First-principles data

## Ba₃In₃Ga₂ (P6₃/mmc), neutral Ba vacancy defect (Vac_Ba) (14-fold site), 32-atom cell
optPBE-vdW results
density of states within about 0.4 eV of the Fermi energy: 0.568 states/eV per atom

## L12 TiPt₃, Ge substituting for Pt (Ge_Pt), 1 in 24
DFT-PBEsol results
density of states within about 0.4 eV of the Fermi energy: 0.919 states/eV per atom

## Pb₃CdSn₂S₆ (P-1)
DFT-PBEsol results
cell parameter a: 4.098 Å
b: 8.193 Å
cell length c: 9.133 Å

## TiCoGe₂(100) (P4/nmm), 9.2 Å film
DFT-HSE06 results
remark: doubtful: it includes the strain energy of another functional's geometry
surface energy σ: 1.90 J/m^2

## Sc₆In₂O(111) (Fm-3m), 15.4 Å film
DFT-HSE06 results
density of states within about 0.2 eV of the Fermi energy: 0.876 states/eV per atom

## LaRh₃Ga₂ (P6/mmm)
r2SCAN+SOC results
density of states within about 0.4 eV of the Fermi energy: 0.501 states/eV per atom

## WSeO6 (R-3)
mBJ results
reciprocal of the direction-averaged inverse hole effective mass: 3.064 m_0

## Ti₅TaC₅ (P-1), neutral antisite Ta on the Ti sublattice (Ta_Ti) (site 2 of 3), 33-atom cell, from the pure elements
SCAN+rVV10 results
remark: doubtful: it includes the strain energy of another functional's geometry
defect formation enthalpy ΔHf: 0.47 eV

## Ti₄Si₂CN (P-3m1)
DFT-r2SCAN results
density of states within about 0.4 eV of the Fermi energy: 0.395 states/eV per atom

## ScTiSi (P4/nmm), Ta substituting for Ti (Ta_Ti), 1 in 8
DFT-PBEsol results
density of states within about 0.4 eV of the Fermi energy: 0.882 states/eV per atom

## Co₇Cu₃ (Amm2)
PET-OMat-S (machine-learned potential) results
VRH shear modulus G: 74.22 GPa
Young's modulus (Voigt–Reuss–Hill average): 195.4 GPa
highest Γ-point phonon frequency of the simulation cell: 275.2 cm^-1
polycrystalline Poisson's ratio ν (Hill average): 0.316
polycrystalline longitudinal sound velocity: 5.538 km/s
speed of sound (shear waves, polycrystal): 2.872 km/s

## Y₂Co₂Zn (P4/mbm), neutral Co vacancy defect (Vac_Co), 30-atom cell
DFT-r2SCAN results
density of states within about 0.4 eV of the Fermi energy: 0.760 states/eV per atom
spin polarization around the Fermi energy: -28.95 %
total magnetic moment per cell: 8.609 μ_B
largest single-site spin moment (m_max): 1.185 μ_B

## tetragonal LaVO4 (I41/amd), Pd substituting for V, 1 in 6
DFT-r2SCAN results
total magnetic moment per cell: 1 μ_B
largest single-site spin moment (m_max): 0.343 μ_B

## BaNiGe (Pnma), Sb substituting for Ge (Sb_Ge), 1 in 8
optB88-vdW results
remark: doubtful: it includes the strain energy of another functional's geometry
substitution energy: -0.45 eV

## α-CuP₂O₄H₄
r2SCAN+D4 results
computed maximum gap around the Fermi energy: 3.214 eV
computed energy gap between occupied and unoccupied states: 1.867 eV

## TiIrGe (P6₃/mmc)
SG4 results
density of states within about 0.4 eV of the Fermi energy: 0.644 states/eV per atom

## W₃B₂(101) (P4/mbm), 9.7 Å film
DFT-r2SCAN results
average nearest-neighbour interatomic distance: 2.153 Å
separation of the film's two opposite outermost atomic planes: 8.895 Å
shortest interatomic contact: 1.834 Å

## In₃Ga₂AlAs₆ (Pm), Er substituting for Al (Er_Al), 1 in 4
DFT-PBEsol results
substitution energy: -0.29 eV

## Mo2SSe2Te, sheet
HSE12s results
computed maximum gap around the Fermi energy: 1.693 eV
computed energy gap between occupied and unoccupied states: 1.693 eV

## Ga₆PAs₅ (Pm), Zn substituting for Ga (Zn_Ga) (site 3 of 6), 1 in 12
WC results
remark: doubtful: it includes the strain energy of another functional's geometry
substitution energy: 0.65 eV

## AgRa₂ReS₆ (Fm-3m)
PET-MAD-S 1.6 (machine-learned potential) results
compression modulus: 55 GPa

## Pd₃Se₂(100) (Cmcm), 3.6 Å film
vdW-DF-C09 results
computed E_gap: 0.00 eV

## MgNiO₃(001) (Pnma), 7.3 Å film
DFT-HSE06 results
computed E_gap: 1.08 eV

## stannite-type Cu₂HgSiTe₄, Cl substituting for Te (Cl_Te), 1 in 16
DFT-PBEsol results
remark: doubtful: the moment doesn't fit the electron count, so bands are partly filled on this k-mesh
total magnetic moment per cell: 0.778 μ_B
largest single-site spin moment (m_max): 0.197 μ_B

## MnCo₂Ge (Fm-3m)
PBEsol+DMFT results
maximum PM-phase persistent d-shell moment: 3.369 μ_B
largest instantaneous d-shell moment m_inst: 3.554 μ_B

## ordered PtSe₁.₂Te₀.₈ (P-1), neutral Pt vacancy defect (Vac_Pt) (next to 6 Te), 30-atom cell
DFT-HSE06 results
density of states within about 0.4 eV of the Fermi energy: 0.260 states/eV per atom

## RbLi₂AcBiSb (C2/m)
DFT-HSE06 results
computed E_gap: 1.17 eV

## NbCoTe₂ (P3m1)
LAK results
reciprocal of the direction-averaged inverse hole effective mass: 1.996 m_0

## Heusler ScNi₂Al, Co substituting for Ni (Co_Ni), 1 in 16
DFT-r2SCAN results
density of states within about 0.4 eV of the Fermi energy: 0.631 states/eV per atom

## ScPdAu4 (C2/m), (010) surface, 17.3 Å film
DFT-r2SCAN results
average nearest-neighbour interatomic distance: 2.823 Å
separation of the film's two opposite outermost atomic planes: 15.91 Å
shortest interatomic contact: 2.822 Å

## LaAu₂ZnGa(100) (I-4m2), 4.3 Å film
DFT-r2SCAN results
work function φ: 4.12 eV

## TaRhCu₄ (F-43m), Fe substituting for Rh (Fe_Rh), 1 in 4
DFT-r2SCAN results
density of states within about 0.4 eV of the Fermi energy: 0.502 states/eV per atom
spin polarization around the Fermi energy: -15.94 %
total magnetic moment per cell: 1.098 μ_B
largest single-site spin moment (m_max): 2.682 μ_B